First-principles data

1. tBuCOOH adsorbed on bare Mo(110), coverage 0.89 per nm², intact: r2SCAN+rVV10 net atoms-in-molecules (Bader) charge on the adsorbate -1.03 e, work function shift upon adsorption -0.81 eV
2. Si₃₂C₁₆O₄₈H₃₂ model of organosilicate glass (SiCOH) in which one bridge in four is CH₂, one NH3 molecule, bottleneck geometry for a single cell: centre to nearest atom of the empty glass 1.92 Å, shortest guest–glass separation H···H 1.93 Å: r2SCAN on r2SCAN+rVV10 geometries (remark: not checked against measurements; the glass is a bond-switching model; a lower path may be missing; the top is approximate, as no saddle converged) activation energy for permeation, from the gas phase to the top of the easiest path through the glass 0.83 eV, activation energy for diffusion, from the most stable site to the top of the easiest path through the glass 1.14 eV
3. bare TiN(100) slab, reaction [C4H9S]* + WCl5 → Cl* + [C4H9S]WCl4 at a full inhibitor layer of butanethiol (bound by BuSH → C4H9S* + ½ H2; 5.6 per nm²), less one molecule per cell,, 1.78 nm² periodic slab, gas held at 10 Pa: transition-state theory on r2SCAN+rVV10 (remark: not checked against measurements; from a constrained structure, not a true saddle; the reference layer relaxed to a lower form; the top may be a constrained point on the way into the layer; with estimated vibrations) log10 of the reactive uptake coefficient at 400 °C -6.2
4. a-InGaZnO₄ (6.9 OH/nm²), surface Ga atom (bonded to 4 O, and to N of the adsorbate; 0.8 Å below the adsorbate-free surface's top heavy atom) beside reacted Sn(NMe2)4 (turned into C8H25N4Sn (with H from the slab, on Ga and O)), coverage 0.86 × 10¹⁴ cm⁻²: PBEsol ΔSCF on r2SCAN+rVV10 geometries (remark: its lab check passed, but had no case like this; one small patch, and a learned potential made the glass; the surface is metastable, as it has a lower form; its calibration, in a metal, may not carry over; other products may be lower) Ga 2p3/2 binding energy (referenced to the vacuum level of the adsorbate-free surface, calibrated to one measured line) 1121.84 eV